Calculated properties

Interstitial P in wurtzite GaN (P63mc) (with the pure elements as reservoirs) was studied in r2SCAN with HSE06 band edges (remark: a lower state may be missing; not checked against measurements), where its defect formation energy at mid-gap equals 6.59 eV and its preferred defect charge q with the electron chemical potential at mid-gap equals 1 e.